First-principles data

Within DFT (r2SCAN), amorphous lanthanum silicon tantalum oxynitride (Si/(La+Si+Ta) = 0.39, Ta/(La+Si+Ta) = 0.07, N/(N+O) = 0.14) (remark: a learned potential made the glass) is found to have a formation energy per atom of -3.111 eV/atom.
amorphous silicon aluminum yttrium oxynitride (Al/(Si+Al+Y) = 0.34, Y/(Si+Al+Y) = 0.21, N/(N+O) = 0.12) was studied in DFT (r2SCAN) (remark: a learned potential made the glass), where its formation energy per atom equals -2.922 eV/atom.
a-Al0.61Si0.39O1.7 was studied in DFT (r2SCAN) (remark: a learned potential made the glass), where its formation energy per atom equals -3.021 eV/atom.
Within DFT (r2SCAN), a-Si0.91Al0.09O1.96 (remark: a learned potential made the glass) is found to have a formation energy per atom of -2.932 eV/atom.